Relaxed structures from a DFT study of N on P's site at the P core of the 90° Shockley partial in InP (F-43m)

They can include metastable forms and reference structures, such as a clean host or a free molecule. Learned potentials proposed many of the starting structures, and made any amorphous part.

The defect in the dipole's cell (In288NP287, charge -2), relaxed in r2SCAN:
576
Lattice="20.4103 -20.5032 0.021 22.9027 20.5032 -0.0398 0 0 16.707" pbc="T T T"
P 11.409 -10.687 0.014
P 25.871 -10.648 0.005
In 21.092 -9.822 0.006
In 28.273 -9.802 0.004
P 21.143 -7.263 0.01
P 28.305 -7.257 0.014
In 8.949 -6.369 0.012
In 16.333 -6.399 0.001
In 23.555 -6.395 0.01
In 30.709 -6.412 0.034
P 8.849 -3.812 0.013
P 16.488 -3.844 0.001
P 23.733 -3.842 0
In 18.938 -2.992 0.01
P 19.36 -0.457 0.004
P 26.505 -0.434 -0.007
In 8.181 0.412 0.035
In 21.767 0.436 -0.008
P 29.34 2.901 -0.009
P 36.871 2.945 -0.01
P 22.068 2.986 0.004
P 14.995 3.114 -0.012
In 17.375 3.897 0.005
In 24.492 3.851 0.003
P 31.869 6.311 0.02
P 17.439 6.439 0.008
P 24.598 6.413 0.002
In 34.286 7.221 -0.025
In 19.83 7.281 0
In 27.022 7.256 0.007
P 19.838 9.831 -0.002
P 27.051 9.822 -0.007
In 15.031 10.633 0.022
In 22.233 10.693 -0.013
In 29.472 10.676 -0.002
P 29.438 13.243 -0.022
P 22.176 13.25 -0.029
In 17.378 14.04 -0.021
In 24.58 14.103 -0.03
P 3.53 -0.439 0.059
In 31.816 3.704 0.068
P 15 13.173 0.067
In 33.159 -3.117 0.237
In 14.541 0.6 0.205
P 33.877 -0.636 0.802
In 12.05 0.603 1.468
P 35.946 -0.633 1.702
P 12.755 -3.718 1.933
In 12.672 -6.299 2.03
P 29.963 -0.488 2.031
In 40.885 0.449 2.038
P 11.417 3.047 2.017
In 6.747 3.899 2.033
In 13.776 3.959 2.049
In 9.058 7.289 2.036
P 20.824 16.638 2.031
In 23.212 17.505 2.035
P 22.87 20.055 2.046
P 17.623 -17.507 2.075
In 20.028 -16.647 2.088
P 19.909 -14.092 2.09
P 27.076 -14.058 2.071
In 15.017 -13.274 2.091
In 22.315 -13.239 2.093
P 15.032 -10.69 2.091
P 22.284 -10.683 2.094
P 29.443 -10.676 2.086
In 31.853 -9.89 2.092
In 10.21 -9.773 2.106
In 17.46 -9.827 2.095
In 24.684 -9.816 2.097
P 31.839 -7.36 2.104
P 17.519 -7.259 2.104
P 24.723 -7.265 2.099
P 10.23 -7.181 2.098
In 19.949 -6.407 2.101
In 27.126 -6.416 2.097
P 27.23 -3.865 2.092
P 5.216 -3.816 2.099
P 20.116 -3.848 2.108
In 36.492 -3.134 2.065
In 22.551 -2.976 2.089
In 29.628 -3.03 2.076
In 7.64 -2.913 2.139
In 15.287 -2.926 2.07
P 15.9 -0.436 2.128
P 22.895 -0.43 2.102
In 4.779 0.431 2.126
In 18.278 0.418 2.121
In 25.323 0.445 2.064
P 4.384 2.978 2.068
P 18.504 2.976 2.093
P 25.69 2.989 2.094
In 35.517 3.713 2.059
In 20.899 3.847 2.099
In 28.157 3.8 2.083
P 35.494 6.316 2.059
P 21.002 6.406 2.092
P 28.235 6.377 2.09
P 13.825 6.496 2.076
In 30.674 7.215 2.109
In 16.239 7.261 2.094
In 23.405 7.274 2.091
P 16.238 9.803 2.104
P 23.433 9.836 2.08
P 30.703 9.807 2.085
In 18.628 10.663 2.085
In 25.845 10.692 2.081
P 18.58 13.213 2.073
P 25.808 13.256 2.064
In 20.964 14.085 2.064
In 28.224 14.125 2.068
In 34.223 -6.544 2.204
P 33.013 2.854 2.212
P 7.234 -0.373 2.252
P 34.155 -4.016 2.365
In 32.306 0.369 2.561
P 12.314 -0.413 3.861
In 37.082 0.421 3.91
P 39.575 -0.435 4.028
In 11.644 -2.881 4.092
In 28.829 0.404 4.101
P 14.909 2.987 4.128
P 36.844 2.967 4.118
P 7.867 3.107 4.145
In 39.279 3.833 4.114
In 10.257 3.945 4.118
P 10.248 6.486 4.127
P 24.427 16.645 4.133
In 19.629 17.526 4.11
P 21.224 -17.519 4.176
In 23.622 -16.659 4.183
P 16.271 -14.106 4.172
P 23.502 -14.105 4.182
In 18.69 -13.249 4.177
In 25.896 -13.247 4.178
P 11.417 -10.68 4.189
P 18.675 -10.687 4.18
P 25.851 -10.697 4.184
In 28.249 -9.865 4.18
In 13.831 -9.77 4.17
In 21.089 -9.83 4.182
P 21.144 -7.272 4.185
P 28.246 -7.329 4.189
P 13.862 -7.182 4.153
In 30.658 -6.579 4.197
In 16.315 -6.365 4.19
In 23.552 -6.401 4.186
In 9.027 -6.239 4.189
P 30.616 -4.063 4.185
P 37.696 -3.905 4.166
P 16.445 -3.801 4.201
P 23.7 -3.848 4.189
P 9.062 -3.63 4.198
In 3.929 -2.994 4.179
In 18.923 -2.973 4.198
In 26.109 -2.984 4.184
P 3.547 -0.448 4.176
P 26.431 -0.438 4.18
In 1.146 0.434 4.152
In 14.71 0.411 4.204
In 21.768 0.432 4.221
P 29.348 2.935 4.203
P 22.079 2.984 4.188
In 17.306 3.824 4.171
In 24.5 3.854 4.183
P 31.873 6.339 4.224
P 17.403 6.381 4.18
P 24.61 6.419 4.178
In 19.798 7.247 4.178
In 34.299 7.232 4.153
In 12.646 7.297 4.176
In 27.037 7.266 4.176
P 12.632 9.833 4.183
P 19.821 9.804 4.172
P 27.077 9.841 4.165
In 15.047 10.606 4.203
In 22.217 10.674 4.168
In 29.499 10.726 4.163
P 15.03 13.139 4.24
P 22.17 13.232 4.153
P 29.506 13.311 4.151
In 17.391 14.046 4.168
In 24.571 14.09 4.151
P 19.342 -0.437 4.261
In 31.847 3.748 4.298
In 32.917 -3.136 4.436
In 8.354 0.59 4.385
P 32.247 -0.649 5.068
In 10.839 0.594 5.659
P 30.208 -0.633 6.001
P 36.168 -0.506 6.05
In 40.814 0.429 6.128
P 17.594 -17.519 6.248
In 36.501 -3.053 6.242
P 11.422 3.045 6.184
In 13.809 3.875 6.236
P 35.554 6.402 6.24
In 9.059 7.285 6.23
P 18.589 13.199 6.25
P 25.798 13.239 6.239
In 20.965 14.095 6.237
In 28.213 14.102 6.235
P 20.817 16.653 6.213
In 23.206 17.52 6.22
P 22.85 20.072 6.185
In 20.009 -16.664 6.262
P 19.898 -14.104 6.269
P 27.076 -14.063 6.281
In 15.067 -13.226 6.263
In 22.306 -13.25 6.272
P 15.053 -10.655 6.255
P 22.276 -10.691 6.274
P 29.444 -10.674 6.273
In 31.848 -9.865 6.301
In 10.214 -9.769 6.276
In 17.48 -9.813 6.268
In 24.676 -9.823 6.269
P 17.537 -7.252 6.264
P 24.713 -7.271 6.278
P 31.837 -7.33 6.311
P 10.23 -7.179 6.276
In 34.237 -6.542 6.338
In 19.965 -6.402 6.276
In 27.119 -6.442 6.285
In 12.672 -6.299 6.265
P 27.205 -3.891 6.291
P 5.195 -3.847 6.259
P 20.135 -3.848 6.279
P 12.744 -3.713 6.274
In 29.604 -3.123 6.302
In 22.572 -2.98 6.298
In 7.607 -2.922 6.265
In 15.255 -2.91 6.31
P 6.99 -0.432 6.322
P 22.953 -0.438 6.296
In 4.622 0.425 6.302
In 18.115 0.43 6.336
In 25.365 0.449 6.301
P 4.375 2.984 6.26
P 18.477 2.975 6.269
P 25.688 2.997 6.28
In 20.885 3.838 6.269
In 28.14 3.823 6.277
In 35.633 3.836 6.253
In 6.748 3.891 6.262
P 13.818 6.433 6.259
P 20.994 6.4 6.267
P 28.232 6.395 6.273
In 16.225 7.233 6.271
In 23.4 7.265 6.264
In 30.66 7.26 6.287
P 16.241 9.775 6.284
P 23.428 9.826 6.257
P 30.697 9.838 6.259
In 18.628 10.649 6.261
In 25.842 10.677 6.252
P 34.19 -4.008 6.419
P 15.65 -0.37 6.43
P 33.219 2.93 6.384
In 33.88 0.444 6.693
P 10.57 -0.433 8.036
In 37.362 0.389 8.113
P 13.897 -7.228 8.33
P 37.659 -3.929 8.343
In 11.269 -2.902 8.264
P 39.753 -0.455 8.26
P 26.659 -0.434 8.311
In 29.165 0.368 8.315
P 29.4 2.932 8.34
P 36.872 2.927 8.32
P 7.927 2.989 8.329
P 14.993 3.115 8.345
In 39.279 3.844 8.314
In 10.286 3.907 8.284
P 10.245 6.455 8.315
In 34.303 7.245 8.336
In 12.638 7.289 8.349
P 27.052 9.819 8.347
In 22.231 10.696 8.344
P 29.438 13.245 8.333
P 22.175 13.254 8.332
In 17.386 14.032 8.334
In 24.58 14.105 8.327
P 24.444 16.662 8.309
In 19.607 17.489 8.311
P 21.208 -17.521 8.355
In 23.604 -16.656 8.363
P 16.277 -14.094 8.356
P 23.506 -14.096 8.362
In 18.696 -13.239 8.361
In 25.889 -13.193 8.353
P 11.416 -10.669 8.369
P 18.679 -10.675 8.362
P 25.871 -10.646 8.359
In 13.842 -9.801 8.352
In 21.096 -9.819 8.365
In 28.273 -9.798 8.356
P 21.152 -7.258 8.37
P 28.308 -7.25 8.376
In 8.949 -6.368 8.368
In 16.34 -6.393 8.357
In 23.566 -6.388 8.374
In 30.716 -6.409 8.397
P 8.849 -3.811 8.369
P 16.495 -3.838 8.355
P 23.759 -3.831 8.392
In 3.953 -2.978 8.356
In 18.948 -2.986 8.369
In 26.195 -2.966 8.42
P 19.375 -0.451 8.367
P 3.524 -0.439 8.421
In 1.094 0.425 8.355
In 8.181 0.411 8.394
In 21.788 0.437 8.373
P 22.07 2.989 8.362
In 31.868 3.776 8.426
In 17.372 3.901 8.361
In 24.493 3.855 8.367
P 17.436 6.442 8.365
P 24.598 6.415 8.358
P 31.878 6.36 8.367
In 19.827 7.285 8.356
In 27.024 7.253 8.362
P 12.619 9.837 8.382
P 19.835 9.835 8.355
In 15.04 10.598 8.371
In 29.471 10.679 8.354
P 15.019 13.131 8.392
P 30.764 -3.854 8.468
In 33.189 -3.118 8.571
In 14.537 0.602 8.561
P 33.953 -0.643 9.049
In 12.048 0.603 9.825
P 35.989 -0.648 9.994
P 12.755 -3.718 10.286
P 17.609 -17.514 10.436
In 20.016 -16.652 10.447
P 19.908 -14.094 10.448
P 27.08 -14.045 10.428
In 15.022 -13.273 10.447
P 15.038 -10.689 10.445
P 29.44 -10.653 10.444
In 12.672 -6.298 10.385
In 15.284 -2.926 10.42
P 22.987 -0.424 10.45
In 25.458 0.43 10.431
In 40.817 0.433 10.401
P 4.387 2.984 10.425
P 11.417 3.047 10.374
P 18.503 2.981 10.448
P 25.714 2.987 10.44
In 35.521 3.706 10.408
In 6.748 3.91 10.39
In 13.777 3.955 10.409
P 35.506 6.314 10.408
P 21.001 6.412 10.446
P 28.246 6.372 10.44
P 13.831 6.49 10.445
In 9.059 7.308 10.396
In 23.405 7.278 10.446
P 23.433 9.839 10.435
P 30.704 9.814 10.44
In 18.627 10.669 10.444
In 25.846 10.694 10.434
P 18.572 13.219 10.439
P 25.807 13.258 10.42
In 20.956 14.091 10.423
In 28.224 14.126 10.425
P 20.816 16.644 10.402
In 23.203 17.512 10.396
P 22.826 20.059 10.397
In 22.315 -13.236 10.45
P 22.294 -10.678 10.451
In 10.214 -9.771 10.466
In 17.464 -9.824 10.452
In 24.695 -9.806 10.456
In 31.824 -9.804 10.488
P 17.525 -7.255 10.459
P 24.74 -7.254 10.459
P 31.791 -7.255 10.533
P 10.231 -7.18 10.454
In 34.227 -6.602 10.509
In 19.956 -6.401 10.458
In 27.139 -6.393 10.471
P 5.216 -3.816 10.456
P 20.124 -3.841 10.467
P 27.348 -3.85 10.515
In 36.435 -3.153 10.451
In 22.559 -2.963 10.461
In 7.64 -2.912 10.495
P 30.105 -0.54 10.492
P 15.9 -0.436 10.479
In 4.775 0.435 10.485
In 18.276 0.423 10.475
P 33.022 2.897 10.539
In 28.179 3.792 10.455
In 20.898 3.855 10.453
In 30.679 7.225 10.473
In 16.241 7.264 10.455
P 16.24 9.805 10.468
P 7.231 -0.373 10.61
P 34.116 -4.108 10.675
In 29.81 -3.115 10.744
In 32.456 0.389 10.846
P 12.313 -0.416 12.214
In 36.914 0.349 12.33
In 11.643 -2.883 12.445
P 39.501 -0.434 12.395
P 21.227 -17.512 12.53
In 23.626 -16.643 12.537
P 16.259 -14.129 12.528
P 23.521 -14.084 12.536
In 18.677 -13.259 12.533
In 25.915 -13.204 12.533
P 11.42 -10.691 12.544
P 18.675 -10.694 12.534
P 25.899 -10.644 12.539
In 13.83 -9.774 12.524
In 21.09 -9.83 12.538
In 28.299 -9.764 12.537
P 21.152 -7.27 12.54
P 13.862 -7.186 12.506
In 16.313 -6.366 12.542
In 23.561 -6.391 12.544
In 9.028 -6.24 12.545
P 37.661 -3.893 12.543
P 23.725 -3.838 12.546
In 3.926 -2.989 12.533
In 18.911 -2.968 12.544
P 3.529 -0.444 12.527
P 26.568 -0.434 12.549
In 1.12 0.435 12.502
In 21.791 0.433 12.545
P 36.804 2.925 12.478
P 14.914 2.98 12.482
P 22.086 2.987 12.532
P 7.87 3.113 12.499
In 17.308 3.829 12.527
In 39.239 3.801 12.474
In 24.511 3.851 12.53
In 10.259 3.953 12.472
P 17.406 6.387 12.54
P 24.615 6.417 12.525
P 10.251 6.495 12.481
In 34.306 7.216 12.511
In 12.643 7.317 12.529
In 19.8 7.251 12.533
In 27.041 7.266 12.523
P 19.822 9.807 12.528
P 27.079 9.841 12.515
P 12.632 9.856 12.534
In 22.217 10.678 12.523
In 29.502 10.723 12.522
P 22.166 13.236 12.509
P 29.507 13.309 12.506
In 17.365 14.061 12.527
In 24.567 14.094 12.505
P 24.425 16.649 12.488
In 19.594 17.544 12.469
P 28.343 -7.207 12.55
In 30.677 -6.132 12.577
N 30.709 -3.925 12.591
P 16.438 -3.801 12.552
P 9.063 -3.631 12.552
In 26.14 -2.971 12.566
P 19.358 -0.435 12.6
In 14.71 0.406 12.556
P 29.362 2.942 12.566
P 31.879 6.336 12.577
In 15.049 10.626 12.565
P 15.008 13.154 12.599
In 32.781 -3.176 12.685
P 33.598 -0.815 12.674
In 29.047 0.373 12.651
In 8.355 0.594 12.738
In 31.846 3.742 12.654
In 10.84 0.596 14.01
In 29.78 -3.02 14.423
In 40.773 0.414 14.479
P 11.425 3.046 14.534
P 22.827 20.076 14.539
P 17.582 -17.526 14.603
In 19.997 -16.667 14.612
P 19.898 -14.105 14.621
P 27.083 -14.049 14.632
In 15.041 -13.253 14.614
In 22.307 -13.245 14.623
P 15.043 -10.676 14.607
P 22.288 -10.685 14.626
P 29.45 -10.649 14.622
In 10.214 -9.777 14.628
In 17.469 -9.825 14.619
In 24.688 -9.809 14.62
In 31.831 -9.778 14.612
P 17.529 -7.262 14.615
P 24.733 -7.257 14.631
P 10.23 -7.185 14.629
P 31.813 -7.228 14.608
In 19.956 -6.407 14.624
In 27.135 -6.398 14.629
In 12.67 -6.303 14.618
P 20.116 -3.853 14.621
P 27.347 -3.861 14.607
P 5.197 -3.846 14.61
P 12.742 -3.717 14.627
In 22.545 -2.978 14.628
In 36.421 -2.991 14.587
In 7.608 -2.921 14.616
P 30.38 -0.542 14.609
P 36.177 -0.457 14.593
P 22.945 -0.439 14.627
In 4.62 0.429 14.646
In 25.364 0.442 14.608
P 4.38 2.99 14.609
P 18.481 2.973 14.619
P 25.691 2.995 14.625
In 20.89 3.836 14.615
In 28.143 3.838 14.633
In 35.578 3.757 14.614
In 6.751 3.903 14.613
In 13.814 3.872 14.584
P 35.534 6.347 14.599
P 13.825 6.429 14.597
P 20.998 6.398 14.618
P 28.23 6.406 14.623
In 16.226 7.247 14.628
In 30.667 7.244 14.647
In 9.065 7.307 14.578
In 23.405 7.262 14.613
P 16.238 9.792 14.648
P 23.43 9.824 14.607
P 30.7 9.827 14.615
In 18.627 10.656 14.615
In 25.844 10.676 14.603
P 18.579 13.204 14.602
P 25.799 13.239 14.589
In 20.955 14.101 14.59
In 28.213 14.102 14.587
P 20.807 16.657 14.559
In 23.196 17.525 14.57
In 34.229 -6.496 14.711
P 34.103 -3.975 14.742
In 15.251 -2.912 14.662
P 6.988 -0.431 14.669
In 18.118 0.428 14.674
P 33.155 2.848 14.736
P 15.653 -0.373 14.779
In 33.617 0.284 14.932
P 10.572 -0.432 16.386
In 28.979 0.321 16.524
In 11.269 -2.902 16.617
In 37.396 0.419 16.568
In 10.287 3.909 16.632
P 21.209 -17.522 16.702
In 23.605 -16.657 16.712
P 16.275 -14.088 16.708
P 23.506 -14.097 16.712
In 18.694 -13.238 16.71
In 25.889 -13.194 16.706
P 18.675 -10.676 16.712
In 13.833 -9.813 16.701
P 13.892 -7.238 16.682
P 30.759 -3.871 16.675
P 37.644 -3.924 16.654
In 3.954 -2.978 16.704
In 26.16 -2.969 16.676
P 39.776 -0.453 16.657
In 1.101 0.425 16.693
P 7.928 2.989 16.677
In 39.276 3.854 16.666
P 10.247 6.457 16.658
In 12.641 7.291 16.672
P 12.622 9.838 16.667
P 24.445 16.66 16.653
In 19.595 17.491 16.655
